Simulation summary

compound & symmetry & functional & result \\
\hline
BaSc2Sb2O & P4/mmm & r2SCAN+rVV10 & interband imaginary permittivity ε″ at 3 eV 11; interband imaginary permittivity ε″ at 5 eV 8.7 \\
AuTeSe & No. 13 & HSE06 hybrid DFT & theoretical electronic band gap 0.00 eV \\
PrV$_{2}$Al$_{20}$ & No. 227 & r2SCAN meta-GGA & EFG tensor eigenvalue V$_{zz}$ for Pr 0.00 ×10²¹ V/m²; EFG tensor eigenvalue V$_{zz}$ for V -2.22 ×10²¹ V/m²; η$_{Q}$(V) 0.00; absolute value of the nuclear quadrupole coupling constant of vanadium 2.80 MHz; highest pure quadrupole resonance frequency of vanadium 0.599 MHz \\
KPa$_{2}$O$_{5}$F & No. 123 & r2SCAN shifted to the HSE06 gap & refractive index perpendicular to the c axis at 589 nm 1.92; refractive index for 589 nm light polarised parallel to the c-axis 1.77 \\